First-principles data

LAK on r²SCAN geometries predicts that an O atom (bonded to 2 In and 1 Ga; 3.94 Å from the defect) at an O vacancy (charge 0; the missing O was bonded to 2 In and 1 Zn; nearest metals Zn at 1.6 Å, In at 1.9 Å, In at 2.5 Å, Ga at 3.0 Å and Ga at 3.5 Å) in amorphous InGaZnO4 of low density (4.75 g/cm³) (remark: such values missed their lab check; a learned potential made the glass) has a ¹⁷O quadrupole coupling constant (C_Q) of 3.80 MHz.